[DFT (r2SCAN)] AlLuSi (Cmcm, No. 63) (remark: not checked against measurements): share of the Fermi surface area (open sheets) = 100 %